compound & case & functional & remark & average mass-only phonon-defect scattering rate at 0.5 THz [ns⁻¹] & average mass-only phonon-defect scattering rate at 1 THz [ns⁻¹] & average mass-only phonon-defect scattering rate at 1.5 THz [ns⁻¹] & average mass-only phonon-defect scattering rate at 2 THz [ns⁻¹] & average mass-only phonon-defect scattering rate at 3 THz [ns⁻¹] \\
\hline
InP & Co on the In site, 1 × 10^20 defects per cm^3, each with charge -1 and 3 unpaired electrons, no phonon scattering by free carriers & PBEsol (partly with r²SCAN force constants) + T-matrix and Boltzmann transport & the same calculation in r2SCAN missed its lab check on dopants that give free carriers; leaves out scattering by the defect's spin or reorientation & 0.014 & 0.29 & 2.7 & 19 & 26 \\